{"compound": "Nd5Ge3N (10-12) surface", "space_group": "P6_3/mcm, #193", "method": "r2SCAN", "WF [eV]": 2.46}
{"compound": "Hf4PdC3", "space_group": "R-3m", "system": "(01-18) surface", "method": "r2SCAN", "WF [eV]": 3.74}
{"compound": "InLaCa (10-12) surface", "space_group": "P6_3/mmc, #194", "method": "r2SCAN", "WF [eV]": 3.19}
{"compound": "HfZrIr", "space_group": "Fmmm", "system": "(111) surface", "method": "r2SCAN", "WF [eV]": 3.79}
{"compound": "TlHo (111) surface", "space_group": "Pm-3m, #221", "method": "r2SCAN", "WF [eV]": 3.68}
{"compound": "ZnZr3N (130) surface", "space_group": "Cmcm, #63", "method": "LDA", "WF [eV]": 3.96}
{"compound": "Al2CuV (102) surface", "space_group": "P4/mmm, #123", "method": "r2SCAN+rVV10", "WF [eV]": 4.62}
{"compound": "SnZrCu2 (11-20) surface", "space_group": "P6_3/mmc, #194", "method": "PBEsol", "WF [eV]": 4.63}
{"compound": "AlPt8 (110) surface", "space_group": "I4/mmm, #139", "method": "r2SCAN", "WF [eV]": 5.48}
{"compound": "L12 Ir3Nb (110) surface", "method": "r2SCAN", "WF [eV]": 4.45}
{"compound": "Ti6PtBi", "space_group": "Pm-3", "system": "(211) surface", "method": "r2SCAN", "WF [eV]": 3.69}
{"compound": "L21 FeCo2Ge (331) surface", "method": "r2SCAN+rVV10", "WF [eV]": 4.36}
{"compound": "Au3Zr (021) surface", "space_group": "Pmmn, #59", "method": "r2SCAN", "WF [eV]": 4.51}
{"compound": "FeMnSi2 (100) surface", "space_group": "P2_1, #4", "method": "r2SCAN", "WF [eV]": 4.51}
{"compound": "Zn2PtMn (211) surface", "space_group": "Fm-3m, #225", "method": "r2SCAN", "WF [eV]": 4.36}
{"compound": "VCo2Si (211) surface", "space_group": "Fm-3m, #225", "method": "r2SCAN", "WF [eV]": 4.30}